rock-salt gallium(III) phosphide was studied in r2SCAN+rVV10, where its density of states within about 0.2 eV of the Fermi level equals 0.503 states/eV per atom and its mean Fermi velocity equals 8.140 10⁵ m/s. C₂N₂V₃Zr (No. 47) was studied in HSE06, where its density of states within about 0.2 eV of the Fermi level equals 0.412 states/eV per atom. B₃CSc₂ (No. 44) was studied in PBEsol, where its density of states within about 0.2 eV of the Fermi level equals 0.219 states/eV per atom, its shear modulus (Hill average) equals 223.3 GPa, its Young's modulus (Hill average) equals 500.5 GPa, its Poisson's ratio (Hill average) equals 0.121, its longitudinal speed of sound in a polycrystal equals 11.34 km/s and its transverse speed of sound in a polycrystal equals 7.450 km/s. YAlGa (P-6m2) was studied in HSE06, where its density of states within about 0.2 eV of the Fermi level equals 0.388 states/eV per atom and its mean Fermi velocity equals 7.067 10⁵ m/s. Within r2SCAN, CrRh (No. 51) (at 4 GPa) is found to have a density of states within about 0.2 eV of the Fermi level of 0.986 states/eV per atom and a mean Fermi velocity of 3.636 10⁵ m/s. Within LDA+SOC, FeOSc₃ (No. 221) is found to have a density of states within about 0.2 eV of the Fermi level of 1.221 states/eV per atom, a largest spin moment on one atom of 1.957 μB and a largest orbital moment on one atom, in size of 0.073 μB. Cr₄N (No. 65) (at 7.5 GPa) was studied in WC, where its density of states within about 0.2 eV of the Fermi level equals 1.023 states/eV per atom. MoN₃Nb₂ (No. 8) was studied in AM05, where its density of states within about 0.2 eV of the Fermi level equals 0.351 states/eV per atom. TaNbGe (Fmmm) was studied in r2SCAN, where its density of states within about 0.2 eV of the Fermi level equals 0.606 states/eV per atom, its Drude plasma energy (mean over directions) equals 3.459 eV and its resistivity times mean free path, ρλ (mean over directions) equals 15.39 10⁻¹⁶ Ω m². Within HSE06, TaCo2In (Fm-3m) (on the lattice of TaRu2In) is found to have a density of states within about 0.2 eV of the Fermi level of 0.382 states/eV per atom, a spin polarisation near the Fermi level of -48.90 % and a largest spin moment on one atom of 1.668 μB. AgAl₃Ti₂ (No. 156) was studied in AM05, where its density of states within about 0.2 eV of the Fermi level equals 0.718 states/eV per atom. Within OFR2, Ni₂PdPtV₂ (No. 25) (-0.5% biaxial strain in the (100) plane) is found to have a density of states within about 0.2 eV of the Fermi level of 0.829 states/eV per atom, an energy relative to the unstrained cell of 0.827 meV/atom and a mean in-plane stress, positive in tension of -2.082 GPa. Within r2SCAN+rVV10, trimanganese silicide (No. 221) (on the lattice of Mn3Ge) is found to have a density of states within about 0.2 eV of the Fermi level of 0.651 states/eV per atom, a mean Fermi velocity of 2.559 10⁵ m/s, a spin polarisation near the Fermi level of -44.47 % and a largest spin moment on one atom of 3.205 μB. When unstrained Mn3Si (Heusler type, Fm-3m) is measured, the ordered moment is 2 μB (for Mn, Mn I site, approximate). Au₄Ti (No. 87) was studied in r2SCAN+D3(BJ)-ATM (remark: doubtful: the average over energy may be far from the value at the Fermi level itself, and can even change the other way), where its density of states within about 0.2 eV of the Fermi level equals 0.648 states/eV per atom. AgInIrMg (No. 216) was studied in LDA, where its density of states within about 0.2 eV of the Fermi level equals 0.405 states/eV per atom and its mean Fermi velocity equals 7.829 10⁵ m/s. Within HSE12, HfMoP (No. 189) is found to have a density of states within about 0.2 eV of the Fermi level of 0.242 states/eV per atom. RuTi₂V₂ (No. 166) was studied in HSE06, where its density of states within about 0.2 eV of the Fermi level equals 0.735 states/eV per atom. Ba₂O₆ScTi (No. 225) was studied in PBEsol, where its density of states within about 0.2 eV of the Fermi level equals 0.684 states/eV per atom, its shear modulus (Hill average) equals 83.66 GPa, its Young's modulus (Hill average) equals 211.9 GPa, its elastic constant C11 equals 277.4 GPa, its elastic constant C12 equals 88.31 GPa and its elastic constant C44 equals 77.10 GPa. BaCu2Al (R-3m) was studied in MS0, where its density of states within about 0.2 eV of the Fermi level equals 0.499 states/eV per atom and its mean Fermi velocity equals 5.966 10⁵ m/s. CrV₇ (No. 139) (-1.5% biaxial strain in the (001) plane) was studied in r2SCAN, where its density of states within about 0.2 eV of the Fermi level equals 1.518 states/eV per atom, its energy relative to the unstrained cell equals 5.454 meV/atom and its mean in-plane stress, positive in tension equals -4.755 GPa. Within r2SCAN, Ir₃Zn (No. 123) is found to have a density of states within about 0.2 eV of the Fermi level of 0.632 states/eV per atom, a mean Fermi velocity of 5.434 10⁵ m/s, a Drude plasma energy (mean over directions) of 6.705 eV, a Drude plasma energy (in the basal plane) of 7.193 eV, a Drude plasma energy (along c) of 5.603 eV and a resistivity times mean free path, ρλ (mean over directions) of 7.021 10⁻¹⁶ Ω m². Within optB86b-vdW, YTiPtPd (F-43m) (on the lattice of YScPtPd) is found to have a density of states within about 0.2 eV of the Fermi level of 1.238 states/eV per atom and a mean Fermi velocity of 2.914 10⁵ m/s. Within r2SCAN, Al₄As₂GaN₃ (No. 160) is found to have a density of states within about 0.2 eV of the Fermi level of 0.133 states/eV per atom. Within BLYP, ordered In₀.₅Ga₀.₅Sb₀.₅P₀.₅ (No. 129) (on the lattice of InGaSbAs) (remark: doubtful) is found to have a density of states within about 0.2 eV of the Fermi level of 0.370 states/eV per atom.